Within GGA-PBEsol, Ti2LaKO6 (P4/mmm) (initial space group Amm2) is found to have a lowest optical phonon at the zone centre (negative if imaginary) of 39.62 cm⁻¹, a mean electronic relative permittivity of 6.465, a long-wavelength refractive index (mean over directions) of 2.543 and a birefringence (extraordinary less ordinary index) of 0.006.